First-principles data

the product complex of the gas-phase ligand exchange TiF4 + Ga(CH3)3 → Ti(CH3)F3 + Ga(CH3)2F, singlet / ωB97X-D3(BJ) / Ti-F bond length (bond that breaks during the reaction) 2.01 Å / titanium-fluorine bond order from Mayer analysis for the bond that the reaction breaks 0.45 / Ga-C bond length (bond that breaks during the reaction) 4.11 Å / gallium-carbon bond order from Mayer analysis for the bond that the reaction breaks 0.00 / r_Ti–C (bond formed during the reaction) 2.03 Å / Ti-C MBO (bond formed on reaction) 1.19